Simulation summary

At the PET-MAD-S 1.6 (machine-learned potential) level, a BiLa₂Te(101) slab (I4₁/amd) (11.6 Å film) shows a surface formation energy of 0.80 J/m^2.
At the WC level, a Mn₂CrSi(110) slab (P4/mmm) (7.9 Å film) (remark: doubtful: it includes the strain energy of another functional's geometry) shows a surface formation energy of 2.66 J/m^2.
At the HSE06 hybrid DFT level, the (010) surface of LuH2O2Cl (P21/m) (3.5 Å film) shows a surface formation energy of 0.26 J/m^2.
According to HSE06 hybrid DFT, the (100) surface of YCuO3 (Pnma) (12.4 Å film) has a surface formation energy of 1.02 J/m^2.
According to r2SCAN meta-GGA, the (100) surface of HfCoSi (I4/mmm) (5.5 Å film) has a surface formation energy of 2.63 J/m^2.
At the DFT (PBEsol) level, the (101) surface of PdAuAl4 (P4/mmm) (6.9 Å film) shows a surface formation energy of 1.27 J/m^2.
According to DFT-LDA, a WTaSi₄(101) slab (P4/mmm) (12.0 Å film) (remark: doubtful: it includes the strain energy of another functional's geometry) has a surface formation energy of 2.49 J/m^2.
At the PET-OMat-S (machine-learned potential) level, a NiHf₂GeSi(010) slab (C2/m) (5.8 Å film) shows a surface formation energy of 2.04 J/m^2.
According to MACE-MPA-0+D3(BJ) (machine-learned potential), a ZnAgAsO₄(100) slab (I-4) (5.0 Å film) has a surface formation energy of 0.60 J/m^2.
According to SOGGA, a SnNiAuIn(010) slab (C2/m) (10.3 Å film) (remark: doubtful: it includes the strain energy of another functional's geometry) has a surface formation energy of 1.16 J/m^2.
According to r2SCAN meta-GGA, a NiYLa₂(001) slab (Pnma) (9.4 Å film) (remark: doubtful: it includes the strain energy of another functional's geometry) has a surface formation energy of 0.89 J/m^2.
At the PET-OMat-S (machine-learned potential) level, a MoTiC(110) slab (I4₁md) (7.5 Å film) shows a surface formation energy of 2.67 J/m^2.
According to LAK, a ZnTe(110) slab (8.6 Å film) (remark: doubtful: it includes the strain energy of another functional's geometry) has a surface formation energy of 0.31 J/m^2. In the lab, the (110) surface of ZnTe (F-43m) shows a surface energy of 0.56 J/m² ((110) face, fracture energy, fracture experiments).
At the PET-OMat-S (machine-learned potential) level, a CuAg₄(001) slab (C2/c) (4.6 Å film) shows a surface formation energy of 0.75 J/m^2.
According to PET-OMat-S (machine-learned potential), a MgCN₂(11-20) slab (R-3m) (8.2 Å film) has a surface formation energy of 0.69 J/m^2.
At the PET-OMat-S (machine-learned potential) level, the (001) surface of MoCo5Pt6 (Immm) (11.3 Å film) shows a surface formation energy of 2.12 J/m^2.
According to DFT-LDA, the (001) surface of RuP3 (P-1) (18.1 Å film) (remark: doubtful: it includes the strain energy of another functional's geometry) has a surface formation energy of 2.03 J/m^2.
At the r²SCAN+rVV10 level, a Ti₅As₂S(100) slab (Pbam) (10.2 Å film) (remark: doubtful: it includes the strain energy of another functional's geometry) shows a surface formation energy of 2.18 J/m^2.
According to PET-OMat-S (machine-learned potential), a Nb(001) slab (Cccm) (14.4 Å film) has a surface formation energy of 1.81 J/m^2. When Nb (Im-3m) is measured, the mean surface energy is 2.21 J/m² (at melting point, in vacuum, zero creep).
At the MS-PBEl level, the (001) surface of LaCo4B4 (P42/n) (7.5 Å film) (remark: doubtful: it includes the strain energy of another functional's geometry) shows a surface formation energy of 2.45 J/m^2.
At the r2SCAN meta-GGA level, a PtIrYSi₂(100) slab (P4/nmm) (8.2 Å film) shows a surface formation energy of 1.85 J/m^2.
According to DFT-LDA, an Al₈In(001) slab (I4/mmm) (6.0 Å film) (remark: doubtful: it includes the strain energy of another functional's geometry) has a surface formation energy of 1.00 J/m^2.
At the HSE12s level, a Cu₅Si(10-10) slab (P-62m) (15.2 Å film) (remark: doubtful: it includes the strain energy of another functional's geometry) shows a surface formation energy of 1.27 J/m^2.
At the PET-OMAD-S (machine-learned potential) level, a PbClBr(010) slab (Pnma) (9.1 Å film) (remark: doubtful: the cell, or its vacuum, may be too small for this result) shows a surface formation energy of 0.12 J/m^2.